Computed values

Within r2SCAN+D3(BJ), Ni1 O4 Pt1 (P2/m) is found to have a mean bond length between the O site and its 3 nearest neighbours of 1.948 Å.
bismuth oxyiodide (BiOI) (C2/m) was studied in r2SCAN+D3(BJ), where its mean bond length between the O site and its 3 nearest neighbours equals 2.216 Å.
In2 O2 Se2 Zn1 (C2) was studied in hybrid DFT (HSE06), where its mean bond length between the O site and its 3 nearest neighbours equals 2.069 Å.